r2SCAN on r2SCAN+rVV10 geometries predicts that a surface Ga atom (bonded to 3 O, and to C of the adsorbate; 0.1 Å above the adsorbate-free surface's top heavy atom) beside reacted GaMe3 (split into C2H6Ga (on O) and CH3 (on Ga)) on bare β-Ga2O3(010) (coverage 0.73 per nm²) (remark: the surface is metastable, as it has a lower form; other products may be lower) has a ground-state partial charge on Ga from Bader analysis of 1.68 e and a final-state Bader charge of Ga, including the core-hole charge of 2.04 e.